free pair of neutral neon and lanthanum atoms, most stable electronic state found, E = 0 for the dissociated atoms | scalar-relativistic PBE0 (remark: not checked against measurements) | V(r = 0.2 Å): 9899.5 eV | V(r = 0.25 Å): 6088.2 eV | V(r = 0.3 Å): 4035.2 eV | V(r = 0.35 Å): 2795.2 eV | V(r = 0.4 Å): 1971.4 eV | V(r = 0.45 Å): 1420.1 eV
free pair of neutral phosphorus and calcium atoms, most stable electronic state found, E = 0 for the dissociated atoms | scalar-relativistic MP2 (remark: not checked against measurements) | V(r = 1 Å): 81.51 eV | V(r = 1.1 Å): 52.25 eV | V(r = 1.2 Å): 33.98 eV | V(r = 1.3 Å): 22.61 eV | V(r = 1.4 Å): 15.42 eV | V(r = 1.5 Å): 10.73 eV
free pair of neutral aluminum and gold atoms, most stable electronic state found, E = 0 for the dissociated atoms | scalar-relativistic ωB97M-V (remark: not checked against measurements) | V(r = 2 Å): -2.202 eV
free pair of neutral helium and argon atoms, most stable electronic state found, E = 0 for the dissociated atoms | scalar-relativistic ωB97M-V (remark: the same calculation in r2SCAN missed its lab check on noble gases' repulsion below 80 eV) | V(r = 0.25 Å): 622.8 eV | V(r = 0.3 Å): 440.0 eV | V(r = 0.35 Å): 317.3 eV | V(r = 0.4 Å): 231.9 eV | V(r = 0.45 Å): 171.8 eV | V(r = 0.5 Å): 129.1 eV
free pair of neutral rhodium and hafnium atoms, most stable electronic state found, E = 0 for the dissociated atoms | scalar-relativistic CCSD(T) (remark: not checked against measurements; less sure, as one determinant describes the pair poorly) | V(r = 0.6 Å): 1891.0 eV
an isolated pair of neutral Be and Pd atoms, lowest electronic state found, relative to the separate atoms | scalar-relativistic CCSD(T) (remark: not checked against measurements) | V(r = 0.4 Å): 741.0 eV | V(r = 0.45 Å): 533.5 eV | V(r = 0.5 Å): 394.4 eV | V(r = 0.6 Å): 228.5 eV | V(r = 0.7 Å): 137.2 eV | V(r = 0.8 Å): 82.87 eV
an isolated pair of neutral Y and In atoms, lowest electronic state found, relative to the separate atoms | scalar-relativistic ωB97M-V (remark: not checked against measurements) | V(r = 0.7 Å): 960.4 eV | V(r = 0.8 Å): 575.7 eV | V(r = 0.9 Å): 352.7 eV | V(r = 1 Å): 224.7 eV | V(r = 1.1 Å): 148.2 eV | V(r = 1.2 Å): 100.1 eV
an isolated pair of neutral H and Kr atoms, lowest electronic state found, relative to the separate atoms | scalar-relativistic CCSD(T) (remark: not checked against measurements) | V(r = 0.6 Å): 57.88 eV | V(r = 0.7 Å): 35.33 eV | V(r = 0.8 Å): 22.00 eV | V(r = 0.9 Å): 14.14 eV | V(r = 1 Å): 9.522 eV | V(r = 1.1 Å): 6.746 eV
free pair of neutral tantalum and iridium atoms, most stable electronic state found, E = 0 for the dissociated atoms | scalar-relativistic LDA (remark: not checked against measurements) | V(r = 0.45 Å): 7402.2 eV | V(r = 0.5 Å): 5202.2 eV | V(r = 0.6 Å): 2621.3 eV | V(r = 0.7 Å): 1418.6 eV | V(r = 0.8 Å): 801.0 eV | V(r = 0.9 Å): 463.3 eV
free pair of neutral strontium and iodine atoms, most stable electronic state found, E = 0 for the dissociated atoms | scalar-relativistic PBE0 (remark: not checked against measurements) | V(r = 2.4 Å): -1.442 eV | V(r = 2.6 Å): -2.692 eV
an isolated pair of neutral Si and Mo atoms, lowest electronic state found, relative to the separate atoms | scalar-relativistic r2SCAN (remark: not checked against measurements) | V(r = 0.5 Å): 1129.1 eV | V(r = 0.6 Å): 638.2 eV | V(r = 0.7 Å): 392.0 eV | V(r = 0.8 Å): 252.0 eV | V(r = 0.9 Å): 163.4 eV | V(r = 1 Å): 105.0 eV
free pair of neutral vanadium and technetium atoms, most stable electronic state found, E = 0 for the dissociated atoms | scalar-relativistic ωB97M-V (remark: not checked against measurements) | V(r = 0.6 Å): 934.7 eV | V(r = 0.7 Å): 523.4 eV | V(r = 0.8 Å): 289.8 eV | V(r = 0.9 Å): 163.7 eV | V(r = 1 Å): 93.56 eV | V(r = 1.1 Å): 52.80 eV